DFT results

compound & space group & system & method & (PF/τ)_max (300 K) [×10¹⁰ W/(m K² s)] & (PF/τ)_max (600 K) [×10¹⁰ W/(m K² s)] & (PF/τ)_max (900 K) [×10¹⁰ W/(m K² s)] \\
\hline
clinopyroxene CaZnGe2O6 & C2/c & electrons & r2SCAN + spin-orbit coupling & 2.5 & 6.8 & 12 \\